{"compound": "Br adatom on a freestanding 2H-WSe2 monolayer", "method": "r2SCAN+rVV10", "remark": "not checked against measurements", "binding energy of the free neutral atom to the sheet (positive if bound) [eV]": 0.83}
{"compound": "adatom of S on free-standing monolayer WS2 (2H) under 2% biaxial compression", "method": "r2SCAN+rVV10", "remark": "not checked against measurements", "binding energy of the free neutral atom to the sheet (positive if bound) [eV]": 1.85}
{"compound": "an adatom of Ag on free-standing monolayer 2H-MoSe2", "method": "rev-vdW-DF2", "remark": "not checked against measurements", "binding energy of the free neutral atom to the sheet (positive if bound) [eV]": 0.70}